When the tetragonal polymorph of Hf0.5Zr0.5O2 (P42/nmc) with 6.25% of its cation sites taken by Y and 6.25% by Ta (clamped to the polar phase's (001) plane at 0% biaxial strain, in its own lowest orientation, one quasi-random Hf14Zr14Y2Ta2O64 cell) is calculated with r²SCAN+rVV10, the effective CN of Ta is 4.9, the d_mean(Ta), bond length is 1.956 Å, the effective CN of O is 3.1 and the d_mean(O), bond length is 2.129 Å.

We ran HSE06 on r²SCAN geometries on an O atom (bonded to 1 In, 1 Ga and 1 Zn; 3.36 Å from the defect) at interstitial H (charge +1; as a hydroxyl; nearest metals Ga at 2.3 Å, Ga at 2.5 Å, Ga at 2.6 Å, In at 2.7 Å and In at 3.5 Å) in amorphous In-Ga-Zn-O (In:Ga:Zn = 2:2:1) (remark: such values missed their lab check; a learned potential made the glass; includes a lasting rearrangement of the glass) and found that its oxygen-17 quadrupolar coupling C_Q is 6.00 MHz.

When the gas-phase reaction PMe2(OiPr) → PMe2 + OiPr is calculated with ωB97M-V//PBE0-D3(BJ) (remark: not checked against measurements), the bond dissociation enthalpy (BDE) at 298 K is 362.6 kJ mol⁻¹, the reaction Gibbs free energy at 298 K and 1 bar is 308 kJ mol⁻¹, the reaction Gibbs free energy at 500 K and 1 bar is 269 kJ mol⁻¹ and the reaction Gibbs free energy at 700 K and 1 bar is 231 kJ mol⁻¹.

We ran r²SCAN-D4//ωB97X-D3(BJ) on the gas-phase dissociative electron attachment e⁻ + GaBr3(OMe2) → GaBr2(OMe2)⁻ (as loosely held pieces) + Br (remark: not checked against measurements) and found that its thermodynamic threshold energy at 0 K is 1.22 eV.

When gaseous Mo(NtBu)2⁻ (quartet, anion of: bis(tert-butylimido)molybdenum) is calculated with ωB97X-D3(BJ), the Hirshfeld atomic charge of Mo is 0.18 e, the Hirshfeld charge on each tert-butylimido ligand is -0.59 e, the Mo Hirshfeld spin population is 2.91 and the Hirshfeld spin population on each tert-butylimido ligand is 0.04.

When the gas-phase reaction SnF4 + H2O → SnF3(OH) + HF is calculated with ωB97M-V//PBE0-D3(BJ) (remark: not checked against measurements; the saddle lies below the separated products; the reactants first form a complex; the barrier from the reactants' complex may be much higher), the ΔH^‡ at 298 K for one step, referenced to isolated reactants is -5.1 kJ mol⁻¹, the Δ‡G (one step, 298 K, 1 bar, from separated reactants) is 35 kJ mol⁻¹, the Δ‡G (one step, 500 K, 1 bar, from separated reactants) is 63 kJ mol⁻¹ and the Δ‡G (one step, 700 K, 1 bar, from separated reactants) is 91 kJ mol⁻¹.

When AlF* → Al* + F* on IrAl(110) (Al/Ir termination) is calculated with harmonic transition-state theory on RPBE//rev-vdW-DF2, the base-10 logarithm of the forward reaction rate constant in s⁻¹ at 200 °C is -9.5, the base-10 logarithm of the forward reaction rate constant in s⁻¹ at 300 °C is -5.7, the base-10 logarithm of the forward reaction rate constant in s⁻¹ at 400 °C is -3.0, the log10 of the reverse rate coefficient in s⁻¹ per surface site at 300 °C, for unit coverages of the reacting species is 9.5 and the base-10 logarithm of the reactive sticking coefficient at 300 °C is 0.0.

We ran ωB97M-V//ωB97X-D3(BJ) on the unimolecular dissociation pathway RuF(NH2)⁻ → NH2⁻ + RuF in vacuum (remark: not checked against measurements) and found that its reaction energy for dissociation at 0 K is 4.14 eV.

When the initial uptake of MoO2Cl2 after the inhibitor (dimethylamino)trimethylsilane (100 Pa; a layer with a one-molecule gap in each cell wherever it stays) on pristine Mo(110) compared to a-HfO2 with a surface OH density of 6.7 per nm² (precursor at 10 Pa) is calculated with transition-state theory on optB88-vdW//r²SCAN+rVV10 (no better than guessing on published processes) (remark: r2SCAN+rVV10 missed its lab check on sticking probabilities; first steps on ideal surfaces, not a film's selectivity; one patch of a glass that a learned potential made; this approach missed its lab check on selectivity; uptake on Mo(110) may be too high), the log10 of the Mo(110)/HfO2 uptake rate ratio at 250 °C is 0.0.

We ran r2SCAN on N on O's site in amorphous InGaZnO4 of low density (5.24 g/cm³) (at an O site originally bonded to Ga at 1.84 Å, Ga at 1.84 Å, Zn at 2.04 Å) (remark: a learned potential made the glass; not checked against measurements, and a related check on crystals missed; the RPA puts such levels lower in energy; one site in one model) and found that its Ec − ε(−1/+1) is 0.55 eV.

When the band of the Si-O stretch of O bonded to Hf and Si (mixed with the motion of the slab's own bonds; one mode per cell) at the reacting site after the step O-H* + Hf(MeCp)2Me(OMe) → O-Hf(MeCp)2(OMe)* + CH4 on α-cristobalite SiO2(101) with 4.9 single silanols per nm² (1.6 nm² cell) is calculated with PBEsol (remark: such values missed their lab check in r2SCAN+rVV10; the product may have lower forms), the harmonic frequency ω is 1009 1/cm.

When V_O with 2 added H near the a-SiO2/a-InGaZnO4 interface (2.2 Å into the amorphous InGaZnO4 from interface 1) is calculated with HSE06 (remark: one site in one model; a lower structure may be missing; the passivant doesn't stay bonded at the defect; binding against interstitial H probably comes from the glass's unlike sites, not an attraction; includes a wider rearrangement of the stack; an unsure charge correction; not checked against measurements), the binding energy, positive = bound, referenced to 2 separate H interstitial atoms 6.0 Å into the amorphous InGaZnO4, at EF = E_mid(a-InGaZnO4) is 0.37 eV.

We ran r²SCAN + Landauer transport on Ti at the Σ3 (111)[1-10] symmetric tilt grain boundary (coherent twin) in fcc Rh (substituting for Rh, 3.2 solute atoms per nm²) (remark: this method missed its lab check on pure metals' clean boundaries; may not be converged) and found that its added area-specific resistance vs. the undoped boundary is 0.179 fΩ m², its RA is 0.253 fΩ m², its mean reflection coefficient for electrons is 35.8 % and its area-normalized Landauer conductance is 1.419 ×10¹⁵ S/m².

When the Ru(0001) surface reaction step RuOF4(s) + Si(CH3)3(s) → RuOF3(s) + SiF(CH3)3(s), with (s) denoting an adsorbed surface species is calculated with harmonic transition-state theory on rev-vdW-DF2 (remark: this method missed its lab check on barriers; no saddle, as the path falls straight to the products; further bonds break past the saddle), the log10 of the forward rate coefficient in s⁻¹ per surface site at 200 °C, for unit coverages of the reactants is 10.6, the log10 of the forward rate coefficient in s⁻¹ per surface site at 300 °C, for unit coverages of the reactants is 11.0, the log10 of the forward rate coefficient in s⁻¹ per surface site at 400 °C, for unit coverages of the reactants is 11.3 and the log10 of the reverse rate coefficient in s⁻¹ per surface site at 300 °C, for unit coverages of the reacting species is 3.3.

We ran ωB97X-D3(BJ) on the reactant complex of the gas-phase reaction HF + cyclo[NHSiH2NHSiH2] → NH2SiH2NHSiH2F (singlet; second reactant: a molecular model of a silazane ring of two Si; surface modeled: silicon nitride) and found that its total Hirshfeld charge of the reactant 1 fragment is -0.14 e.

When the reaction Ir(MeCp)(chd)* → Ir(chd)* + (MeCp)* on Ir(111) precovered with 5.0 O per nm² (1.61 nm² cell, chd: 1,3-cyclohexadiene) is calculated with harmonic transition-state theory on RPBE//rev-vdW-DF2 (remark: the barrier may be too high, as the path starts above the reactants' lowest state; DFT didn't follow the whole path; may be too fast, as any rise to the separated fragments isn't counted; the reactant is unbound in this method, so this means little), the base-10 logarithm of the forward reaction rate constant in s⁻¹ at 200 °C is 2.1, the base-10 logarithm of the forward reaction rate constant in s⁻¹ at 300 °C is 4.1 and the base-10 logarithm of the forward reaction rate constant in s⁻¹ at 400 °C is 5.5.

When dissociative electron capture by gaseous Ru(C4H6)(CO)3 to form the Ru(C4H6)(CO)2⁻ anion and neutral CO (ligand: butadiene) is calculated with ωB97M-V//ωB97X-D3(BJ) (remark: not checked against measurements), the thermodynamic threshold energy at 0 K is 0.42 eV.

We ran r²SCAN+rVV10 on rev-vdW-DF2 geometries on an ordered monolayer of the alkene C12H7F17 (Si-H* + R-CH=CH2 → Si-CH2CH2R*, R = 1H,1H,2H,2H-perfluorodecyl) on Si(111) surface whose outermost atoms are each bonded to one terminal H (2.61 molecules per nm², 1 per cell) (remark: this kind of calculation missed its lab check; such changes were mostly too negative) and found that its change in work function after coating, taken as the vacuum-level step with band bending neglected is 0.54 eV.

We ran HSE06 ΔSCF on r²SCAN geometries on a Ga atom (with a share of the trapped electrons; neighbours O at 1.88, 1.96, 1.97 and 2.18 Å; nearest metal Ga at 2.41 Å; 3.43 Å from the defect) at interstitial H (charge -1; as a hydroxyl; nearest metals Ga at 2.2 Å, Ga at 2.7 Å, Ga at 3.0 Å, Ga at 3.2 Å and Ga at 3.3 Å) in a-Ga2O3 (remark: not checked against measurements; a learned potential made the glass; metals trap two of the electrons, and in HSE06 such forms are almost never as stable as charge +1; includes a lasting rearrangement of the glass; without the cell's charged background, about 0.2 eV higher per unit of positive charge) and found that its gallium 2p core-level binding energy minus its mean value in the film without defects is -0.90 eV.

When the perovskite modification of PbTiO3 ((001) film at -1% biaxial strain, space group Cm, pseudocubic axes a ≤ b, single domain at 0 K and fixed strain) is calculated with PBEsol (remark: the same calculation in r2SCAN+rVV10 missed its lab check; functionals disagree over twofold along one direction; functionals give different space groups; the cell is polar, so this may be a frozen ferroelectric's response), the mean static dielectric constant ε0 is 222, the through-thickness static relative permittivity is 173, the static dielectric constant along a is 247, the εb(0) is 247 and the total (ionic + electronic) dielectric constant in the c direction is 171.

We ran PBE0-D3(BJ)//ωB97X-D3(BJ) on Ga(SH)(g) dissociating to Ga(g) and SH(g) (remark: not checked against measurements) and found that its bond dissociation energy (BDE) at 0 K is 3.54 eV.

We ran LAK on r²SCAN geometries on an O atom (bonded to 2 Ga and 1 Zn at 1.83 to 1.91 Å) in amorphous In-Ga-Zn-O (In:Ga:Zn = 1:3:6) (defect-free, quenched sample 1) (remark: such values missed their lab check; a learned potential made the glass) and found that its oxygen-17 quadrupolar coupling C_Q is 4.42 MHz.

When the reaction N(g) → N(surface) on Ge(100) slab with N surface coverage of 9.4 atoms per square nanometre, built from the bare p(2×2) surface with buckled dimers (1.28 nm² cell) is calculated with rev-vdW-DF2//r²SCAN+rVV10 (remark: r2SCAN+rVV10 missed its lab check on metals; a rebuilt layer, which a real surface needn't reach), the mean ΔE_rxn from zero up to this coverage is -4.98 eV.

When initially bare Mo(110), after adsorbing 14.3 Br per nm² (0.84 nm² cell) is calculated with r²SCAN+rVV10 (remark: a rebuilt layer, which a real surface needn't reach), the mean net Bader charge before modification, lifted surface Mo atoms bonded to 6 added Br atoms is -0.07 e and the final mean Bader charge on lifted surface Mo with 6 bonds to added Br is 1.49 e.

We ran harmonic transition-state theory on RPBE//rev-vdW-DF2 on the reaction Al(CH3CH(CH2)CH3)I2* → AlI2* + CH3CH(CH2)CH3* on Al-terminated Al3Ti(110) (remark: an adsorbate has partly split) and found that its base-10 logarithm of the forward reaction rate constant in s⁻¹ at 200 °C is 7.7, its base-10 logarithm of the forward reaction rate constant in s⁻¹ at 300 °C is 8.5 and its base-10 logarithm of the forward reaction rate constant in s⁻¹ at 400 °C is 9.0.

When the reaction C4H12NOSi* + H2 → C4H13NOSi + H* at a full inhibitor layer of bis(dimethylamino)dimethylsilane (bound by SiMe2(NMe2)2 + H* → SiC4H12N* + C2H7N; 3.1 per nm²) on non-crystalline Ta2O5 with 4.7 surface OH groups per square nanometer (1.27 nm² cell, gas at 10 Pa) is calculated with transition-state theory on optB88-vdW//r²SCAN+rVV10 (remark: r2SCAN+rVV10 missed its lab check on layers' densities and losses; one patch of a glass that a learned potential made; the slab has a lower form; with estimated vibrations), the Arrhenius-form activation energy for release of the gaseous product from the surface at 250 °C is 1.03 eV and the log10 k in s⁻¹ for the product desorption step at 250 °C is 9.6.

When wurtzite GaN with Sc on 8.33% of the cation sites (stress-free, one quasi-random Ga44Sc4N48 cell) is calculated with r²SCAN+rVV10, the unit-cell dimension a is 3.205 Å and the c is 5.188 Å.

When the reaction MoCl5 → MoCl4* + Cl* at a full inhibitor layer of bis(dimethylamino)dimethylsilane (bound by SiMe2(NMe2)2 + 2 H* → SiC4H13N* + C2H7N; 2.0 per nm²), less one molecule per cell, on amorphous WO3, OH coverage 4.1 nm⁻² (native WOx model) (1.46 nm² cell) is calculated with HSE06-D3(BJ)//r²SCAN+rVV10 (remark: not checked against measurements; an unconfirmed saddle; one patch of a glass that a learned potential made), the energy of the transition state with respect to the separated reactants is -0.83 eV, the activation energy Ea referenced to the adsorbed state is 1.03 eV and the change in transition-state energy due to the inhibitor (inhibited − uninhibited, most favorable site on each) is 0.12 eV.

We ran ωB97M-V/SMD//B3LYP-D4 on the solution-phase reaction CH3C(O)OOH + GeHF2(GeH3) → CH3COOH + GeHF2(OGeH3) (solvent: water) (undissociated molecules at 1 mol/L in pure water, no explicit solvent) (remark: checked against only a few measurements) and found that its ΔG at 25 °C is -370.1 kJ mol⁻¹ and its ΔE_rxn (electronic) is -376.0 kJ mol⁻¹.

We ran HSE06-D3(BJ)//r²SCAN+rVV10 on the etch step *OH + *OH → *O + H2O(g) (H2O forming from OH and a neighbouring OH; once the site has reacted with 2 HF) on SrO termination of the clean tetragonal SrTiO3(001) surface (1.21 nm² cell) (remark: not checked against measurements; the initial surface may have a lower form) and found that its activation barrier is 0.97 eV and its energy barrier of the back reaction from an intermediate is 0.13 eV.

We ran ωB97M-V//ωB97X-D3(BJ) on the fragmentation of gaseous BaCl2⁺ to BaCl⁺ and a neutral Cl atom (remark: not checked against measurements) and found that its reaction energy for dissociation at 0 K is 1.06 eV.

When an N atom (bonded to 3 Si at 1.65 to 1.71 Å; 4.5 Å into the amorphous Si3N4 from the interface) in a stack of bilayer of a-Al2O3 on top of a-Si3N4 is calculated with HSE06 ΔSCF (remark: atoms' shifts narrowly missed their lab check; one small model of the interface), the nitrogen 1s binding energy minus its average over the interior of the amorphous Si3N4 layer is -0.75 eV.